1. Rb3IrO4 [I4/mmm, tetragonal], iridium-site platinum, 1 in 4: HSEsol (remark: doubtful: the cells may be in different spin or electronic states, so their differences needn't come from the stated change) net spin magnetization integrated over the cell 3 μB
2. Sr3AsBi [Pmmn, orthorhombic]: PET-MAD-S 1.6 (machine-learned potential) frequency of the lowest Γ-point optical mode (negative values denote imaginary frequencies) 25.61 1/cm
3. gamma-Ti3O5 [C2/c], Li substituting for Ti (site 2 of 2), 1 in 12: PBEsol average DOS within approximately ±0.4 eV of the Fermi level 0.575 states/eV per atom
4. In4N2PAs [P3m1, trigonal], neutral antisite nitrogen on the phosphorus sublattice, 32-atom cell, from the pure elements: OFR2 (remark: doubtful: it includes the strain energy of another functional's geometry) formation enthalpy 0.30 eV
5. Sr2CoReO6 [P21/c, monoclinic]: PBEsol (remark: not the ground state) maximum local spin moment 2.243 μB
6. MgLaCuZn [F-43m, cubic], magnesium-site gold, 1 in 8: N12 (remark: doubtful: it includes the strain energy of another functional's geometry) ΔE_sub -0.25 eV
7. chalcopyrite magnesium germanium arsenide: evGW0@r2SCAN theoretical widest DOS gap near the Fermi level E_F 1.424 eV, theoretical HOMO-LUMO energy gap ΔE_HL 1.424 eV
8. LaMnSbO6 [P312, trigonal]: r2SCAN electron effective mass m* 1.33 m_0
9. Cs3CrF6 [Fm-3m, cubic]: r2SCAN theoretical band-gap energy 3.73 eV
10. Hf6In2N [Fm-3m]: PET-OMat-S (machine-learned potential) VRH shear modulus G 39.03 GPa, Young's modulus E in the Hill approximation 106.0 GPa, stiffness matrix element C11 151.6 GPa, stiffness matrix element C12 110.9 GPa, stiffness matrix element C44 60.22 GPa, isotropic Poisson ratio (VRH) 0.358
11. LaZnGa3 [I4mm, tetragonal], gallium-site lithium (5-fold site), 1 in 15: r2SCAN+SOC ΔE_sub 0.54 eV
12. boron monoselenide [P-3m1, trigonal]: LDA V/N 16.0 Å^3/atom
13. Fe3Ga2 [R-3m, rhombohedral], gallium-site tin, 1 in 14: PBEsol ΔE_sub 0.87 eV
14. tin telluride [P-3m1, trigonal]: r2SCAN average DOS within approximately ±0.4 eV of the Fermi level 0.193 states/eV per atom
15. scheelite-type thulium vanadate: PBEsol maximum local spin moment 1.846 μB
16. GaSeF [Pnnm, orthorhombic]: OFR2 (remark: doubtful: it includes the strain energy of another functional's geometry) E_f -1.43 eV per atom
17. Pt3Ag2 [P1, triclinic], silver-site magnesium (site 3 of 4), 1 in 12: r2SCAN+rVV10 ΔE_sub -2.02 eV
18. Sn2PtSe6 [P-31m, trigonal]: r2SCAN+rVV10 stiffness matrix element C33 25.01 GPa, stiffness matrix element C44 6.66 GPa, isotropic Poisson ratio (VRH) 0.257
19. ScZr2Au6 (010) surface [C2/m, monoclinic], 23.0 Å film: r2SCAN average distance from each atom to its closest neighbor 2.872 angstrom, slab thickness between the outermost nuclei 20.57 angstrom, separation of the closest pair of atoms 2.852 angstrom
20. Ca3FeN3 (001) surface [Cmcm, orthorhombic], 7.4 Å film: HSE06 magnetization M 0.43 μ_B/atom
21. VNiSi [P3m1, trigonal], silicon-site indium (next to 4 Ni), 1 in 12: r2SCAN ΔE_sub 1.34 eV
22. Sc4CNO2 (100) surface [I4/mmm, tetragonal], 9.0 Å film: SevenNet-0 (machine-learned potential) surface energy σ 1.00 J m-2
23. Co2PdNi [P-6m2], (11-20) surface, 3.8 Å film: r2SCAN+SOC (remark: doubtful: it includes the strain energy of another functional's geometry) surface energy σ 1.99 J m-2
24. TiIr, film with its surfaces parallel to the (010) planes, about 8 Å thick ({110} on the underlying tetragonal axes), with Ni for the outermost Ir: HSE06 theoretical band-gap energy 0.00 eV